Computed values

Formula & Space group & System & Method & Remark & Most stable charge state (at the core, Fermi level at mid-gap) [e] & Most stable charge state (in the bulk, Fermi level at mid-gap) [e] & Transition level above the bulk valence band (+1/0, at the core) [eV] & Transition level above the bulk valence band (+1/-1, in the bulk) [eV] \\
\hline
Si & Fd-3m & interstitial H at the perfect screw dislocation, Burgers vector 1/2⟨110⟩, line along ⟨110⟩, core structure: glide set, reconstructed with a double period, one defect per 15.4 Å of line & HSE06 on r²SCAN geometries & not checked against measurements & 1 & 1 & 0.59 & 0.81 \\